Computed values

Task: estimate the TASK result for PtTe (space group #166) (applied [11-20]–[1-100] shear of +0.75%).
Answer: DOS within ~0.2 eV of E_F 0.413 states/eV per atom and mean Fermi velocity ⟨v_F⟩ 8.866 10⁵ m/s

Task: estimate the r2SCAN+D3(BJ) result for C7H6N4Te3 (space group #2).
Answer: mean atomic volume 14.6 A^3/atom

Q: What does BEEF-vdW give for Zn3Hg2Cd3S8 (space group #156)?
A: The calculated direct gap E_g,dir is 0.732 eV.

Task: estimate the r²SCAN result for BeCu2GeS4 (space group I-4).
Answer: reciprocal of the direction-averaged inverse hole effective mass 0.541 m_0